Calculated properties

We ran DFT-r2SCAN on the (100) facet of Sr6ZrO8 (Fm-3m) and found that its specific surface energy is 0.66 J/m2.